{"formula": "an isolated pair of neutral Ni and Tc atoms", "case": "lowest electronic state found, head-on collision, by centre-of-mass energy", "xc": "scalar-relativistic MP2", "remark": "not checked against measurements; less sure, as one determinant describes the pair poorly; far from CCSD(T), as second order isn't enough", "internuclear separation at closest approach for E = 1 eV [Å]": 1.619, "internuclear separation at closest approach for E = 3 eV [Å]": 1.548, "internuclear separation at closest approach for E = 10 eV [Å]": 1.404, "internuclear separation at closest approach for E = 30 eV [Å]": 1.237}
{"formula": "lone K atom on a substrate-free pristine 1T-HfS₂ single layer", "xc": "RPBE on r2SCAN+rVV10 geometries", "remark": "not checked against measurements; may not be converged", "through-sheet diffusion barrier from where the atom lands [eV]": 6.32}
{"formula": "Ge-doped wurtzite Al₀.₆₇Sc₀.₃₃N with Ge on 12.5% of cation sites and charge-compensating vacancies on 4.17% of cation sites", "case": "stress-free, one quasi-random Al24Sc16Ge6N48 cell", "xc": "r2SCAN+rVV10", "effective coordination number of nitrogen": 3.6, "d_mean(N), bond length [Å]": 1.938}
{"formula": "bare W(110)", "case": "W atom (in F5W; bonded to 5 F, and to 2 W of the surface) of the adsorbed product of the step WF6 → WF5* + F*, coverage 0.88 per nm²", "xc": "r2SCAN ΔSCF on r2SCAN+rVV10 geometries", "remark": "its lab check passed, but had no case like this; the product may have lower forms; less sure for a transition metal in a compound", "Fermi-referenced W 4f7/2 XPS binding energy calibrated to a single measured peak [eV]": 32.80, "ΔEB(W 4f7/2) relative to the substrate line [eV]": 1.40, "W 4f7/2 CLS in the initial-state approximation, relative to the substrate peak [eV]": 1.85, "core-hole screening contribution to the W 4f7/2 BE shift relative to the substrate signal [eV]": -0.45}
{"formula": "NiSi(010) (clean surface, Pnma indexing, b = shortest axis)", "case": "Cl atom (bonded to Si of the surface; Cl-surface Si 2.12 Å) of reacted GeCl4 (split into Cl3Ge (on Ni and Si) and Cl (on Si)), coverage 0.89 per nm²", "xc": "r2SCAN ΔSCF on r2SCAN+rVV10 geometries", "remark": "not checked against measurements; the thin slab distorts; the surface is metastable, as it has a lower form; other products may be lower", "Cl 2p3/2 core-electron binding energy shift (ΔCEBE) relative to Cl bound to Ge in an isolated GeCl₄ molecule once the adsorbate-free substrate's work function is added [eV]": -3.16, "initial-state part of BE(Cl 2p3/2) + Φ(adsorbate-free surface) − BE(2p3/2 of Ge-bonded Cl in GeCl₄ gas) [eV]": -0.70, "Cl 2p3/2 final-state shift (screening part only) vs. Ge-bonded Cl in GeCl₄(g), after adding the adsorbate-free surface work function [eV]": -2.46}
{"formula": "wurtzite-type AlN with antimony substituted on 4.17% of the cation sites", "case": "stress-free, one quasi-random Al46Sb2N48 cell, single domain", "xc": "DFT (PBEsol)", "remark": "the same calculation in r2SCAN+rVV10 missed its lab check", "d33 [pm/V]": 4.6, "d31 [pm/V]": -2.0, "d15 [pm/V]": -2.3, "substrate-clamped piezoelectric response d33,f along c [pm/V]": 3.35}
{"formula": "otherwise H-covered 3C-SiC(001)-2×1", "case": "band of the bend of SiH bonded to two C and Si (the higher in wavenumber of 2 such; one mode per cell) at the reacting site after the step C2H2(g) → C2H2* (at the two atoms of one dimer (bare Si and bare Si)), 1.5 nm² cell", "xc": "DFT (PBEsol)", "remark": "not checked against measurements; the product may have lower forms; less sure, as it couples to atoms that were held; rough, from few k-points", "infrared band strength per cell, summed over the two in-plane axes [km/mol]": 4.5}
{"formula": "the gas-phase insertion MoO2I2 + SiH2 → MoO2(SiH2I)I", "xc": "ωB97X-D3(BJ)", "remark": "a species has a lower, rearranged form; the bond is only partly broken in the product", "Mo···I distance for the cleaved bond in the product [Å]": 2.86, "Mayer bond index for the cleaved Mo-I bond in the product": 0.58, "length of the newly formed Mo–Si bond in the product [Å]": 2.50, "BO_Mayer(Mo–Si) of the new bond in the product": 0.84, "length of the newly formed Si–I bond in the product [Å]": 2.47, "BO_Mayer(Si–I) of the new bond in the product": 0.93}
{"formula": "oxygen vacancy near the a-HfO₂/a-SiO₂ interface", "case": "5.4 Å into the amorphous SiO2 from interface 1, total charge 0, reaction: Si-Si + H2 → Si-H + H-Si", "xc": "RPBE + transition-state theory with a kT/h prefactor", "remark": "one path at one site in one model; not checked against measurements", "order of magnitude, log10(k/s⁻¹), of the forward rate with zero-point vibrational energy correction at 125 °C": -32.9, "order of magnitude, log10(k/s⁻¹), of the forward rate with zero-point vibrational energy correction at 400 °C": -14.0}
{"formula": "alpha-germanium(II) telluride", "sg": "R3m", "case": "rhenium at the germanium position", "xc": "DD-RSH-CAM", "remark": "spin-orbit coupling matters here, and is left out; less sure for a partly filled d or f shell; a charge may not be stable; this method missed its lab check", "(1+/2+) double donor level above the valence band [eV]": 0.13, "(1+/2+) double donor level below the conduction band [eV]": 0.41, "(0/1+) donor level above the valence band [eV]": 0.27, "(0/1+) donor level below the conduction band [eV]": 0.27, "(1-/0) acceptor level above the valence band [eV]": 0.46, "(1-/0) acceptor level below the conduction band [eV]": 0.08}
{"formula": "interstitial H near the interface of orthorhombic Hf0.5Zr0.5O2(100) on amorphous SiO2", "case": "0.9 Å into the amorphous SiO2 from interface 1, bonded to 1 O at charge +1, bonded to 1 Si at charge -1", "xc": "HISS", "remark": "one site in one model; the same calculation in HSE06 missed its lab check", "Et − EV (+1/-1, o-Hf₀.₅Zr₀.₅O₂) [eV]": 4.73}
{"formula": "amorphous phase of In-Ga-Zn-O with 1:1:4 cation stoichiometry", "case": "O atom (bonded to 2 Ga and 1 Zn; 2.51 Å from the defect) at an O vacancy (charge +2; the missing O was bonded to 1 Ga and 3 Zn; nearest metals Zn at 1.8 Å, Zn at 2.3 Å, Zn at 2.3 Å, Ga at 2.3 Å and Ga at 3.2 Å)", "xc": "r2SCAN meta-GGA", "remark": "such values missed their lab check; a learned potential made the glass; includes a lasting rearrangement of the glass", "¹⁷O quadrupolar coupling constant C_Q [MHz]": 5.75, "EFG asymmetry parameter η": 0.57}
{"formula": "TaN (tantalum(III) nitride)", "sg": "P6̄m2", "case": "interstitial carbon, most stable site, C taken from diamond", "xc": "r2SCAN+rVV10 on rescaled r2SCAN geometries", "remark": "not checked against measurements", "solution energy without ZPE correction [eV]": 6.04}
{"formula": "silicon oxidation by aqueous H₂O₂ in the cluster approximation (Si-Si bond of Si(SiH₃)₃-SiH₃)", "case": "3 further explicit waters, etchant at 1 mol/L, multistep oxidation", "xc": "ωB97M-V/C-PCM//B3LYP-D4", "remark": "this method missed its lab check; in ωB97M-V/SMD it lies below a neighboring minimum, so is no barrier from that side", "ΔG_TS1 vs. isolated reactants (Si–O bond making plus 2 H transfers, T = 25 °C) [kJ mol⁻¹]": 111.5}
{"formula": "gas-phase reaction W(PF3)5 → W(PF3)4 + PF3", "xc": "ωB97M(2)//PBE0-D3(BJ)", "remark": "this method missed its lab check", "enthalpy of bond dissociation at 298 K [kJ mol⁻¹]": 196.7}
{"formula": "an isolated pair of neutral O and Zr atoms", "case": "lowest electronic state found, head-on collision, by centre-of-mass energy", "xc": "scalar-relativistic LDA", "remark": "not checked against measurements", "internuclear separation at closest approach for E = 1 eV [Å]": 1.250, "internuclear separation at closest approach for E = 3 eV [Å]": 1.222, "internuclear separation at closest approach for E = 10 eV [Å]": 1.146, "internuclear separation at closest approach for E = 30 eV [Å]": 1.017, "internuclear separation at closest approach for E = 100 eV [Å]": 0.829, "internuclear separation at closest approach for E = 300 eV [Å]": 0.641}
{"formula": "gaseous WCl5(OH)", "case": "name: pentachloro(hydroxo)tungsten", "xc": "ωB97X-D3(BJ)", "W Hirshfeld charge [e]": 0.63, "algebraically smallest Hirshfeld charge of an individual chlorine atom [e]": -0.17, "maximum Cl partial atomic charge (Hirshfeld) [e]": -0.09, "Hirshfeld charge on the OH ligand [e]": -0.03}
{"formula": "dissociative attachment of a free electron to WHF (gas phase, products WF⁻ and H)", "xc": "r2SCAN-D4//ωB97X-D3(BJ)", "remark": "not checked against measurements", "thermochemical threshold at 0 K [eV]": 2.08}
{"formula": "Ru (elemental ruthenium)", "sg": "P6₃/mmc", "case": "Al impurity on the (0001) surface, unreconstructed, with the A step (close-packed, with a square microfacet), on the vicinal (01-19) surface with terraces 10.5 Å wide on average, between A and B steps in turn, one Al per 8.1 Å of step, with Al in place of a step-edge Ru atom", "xc": "DFT (PBEsol)", "height h above the ideal (unrelaxed) step edge [Å]": -0.01, "lateral position relative to the bulk-terminated step edge (lower-terrace side positive) [Å]": -0.11, "closest Al-Ru contact [Å]": 2.62}
{"formula": "zinc-blende gallium monoarsenide", "sg": "F4̄3m", "case": "interstitial hydrogen paired with interstitial hydrogen, charge 0, Cs but nearly D2d symmetry, local vibrational mode: the 2nd highest of 4, mainly a rattling of the whole H2 molecule", "xc": "RPBE at r2SCAN's lattice", "vibrational wavenumber in the harmonic approximation using a cell with 64 sites and a single k point [cm-1]": 706}
{"formula": "Si dangling bond (backed by two O and one Ge) near the interface of SiO2 on Ge(001)", "case": "1.1 Å into the amorphous SiO2 from interface 2, total charge +1, reaction: Si-H + H in a bond of the channel → bare Si + H2", "xc": "HISS + transition-state theory with a kT/h prefactor", "remark": "one path at one site in one model; the bonds that change differ from those named; more than one step, with one saddle converged; the same calculation in HSE06 missed its lab check", "order of magnitude, log10(k/s⁻¹), of the forward rate with zero-point vibrational energy correction at 125 °C": -13.5, "order of magnitude, log10(k/s⁻¹), of the forward rate with zero-point vibrational energy correction at 400 °C": -2.5, "log10 kr (s⁻¹, ZPE-corrected, T = 125 °C)": -18.3, "log10 kr (s⁻¹, ZPE-corrected, T = 400 °C)": -5.3}
{"formula": "dissociation of adsorbed MoOCl₄ into adsorbed MoOCl₃ and Cl on B-precovered Mo(110) (23.2 B atoms per nm²)", "case": "1.12 nm² cell", "xc": "r2SCAN+rVV10//rev-vdW-DF2", "remark": "the same calculation in rev-vdW-DF2 missed its lab check on clean surfaces' barriers; an adsorbed state may be short-lived", "forward activation barrier from the adsorbed reactant [eV]": 0.26}
{"formula": "aqueous [Zr(H2NSO3)(OH)3(H2O)3]", "case": "capped octahedral, singlet, ligand bound by 1 sulfuryl O; ligand, in any protonation state: sulfamate", "xc": "B3LYP-D4/C-PCM with no outer waters", "bond distance d(O–H) for the H with the most positive atomic charge [Å]": 0.971, "zero-point vibrational energy [kJ mol⁻¹]": 404.8, "CN of Zr": 7}
{"formula": "low-density a-InGaZnO₄ model with ρ = 5.53 g·cm⁻³", "case": "O atom (bonded to 1 Ga and 2 Zn at 1.77 to 1.94 Å), defect-free, quenched sample 4", "xc": "HSE06 on r2SCAN geometries", "remark": "such values missed their lab check; a learned potential made the glass; the sign means little, as η is near 1", "¹⁷O quadrupolar coupling constant C_Q [MHz]": 5.53}